| compound | symmetry | theory | remark | E_form [eV atom⁻¹] | expt. |
|---|---|---|---|---|---|
| orthorhombic Zr3NbCN2 | #44 | PET-OMat-S (machine-learned potential) | - | -1.21 | - |
| monoclinic Al2STe2 | #12 | DFT (LDA) | doubtful: it includes the strain energy of another functional's geometry | -0.66 | - |
| monoclinic In5N2Sb3 | #8 | optPBE-vdW | doubtful: it includes the strain energy of another functional's geometry | 0.18 | - |
| rhombohedral H4PbNCl3 | #146 | rev-vdW-DF2 | - | -0.84 | - |
| tetragonal RuNi3Al4 | #123 | AM05 | - | -0.67 | - |
| K2PdSe2 | Immm | DFT (r2SCAN) | - | -1.06 | - |
| cubic TiCoCu4 | #216 | MACE-MPA-0 (machine-learned potential) | - | 0.05 | - |
| trigonal In6P4AsSb | #156 | PET-MAD-S 1.6 (machine-learned potential) | - | -0.32 | - |
| scheelite-type CaSeO4 | - | DFT-PBEsol | - | -1.74 | CaSeO4 (phase not stated): formation enthalpy -1120 kJ/mol |
| rhombohedral Sb2S2Se | #166 | r²SCAN+D3(BJ) | - | -0.27 | - |
| tetragonal Hf2Ir2Co2ZnIn | #115 | PET-OMat-S (machine-learned potential) | - | -0.50 | - |
| tetragonal RuCu3Ti5 | #119 | DFT (r2SCAN) | - | 0.35 | - |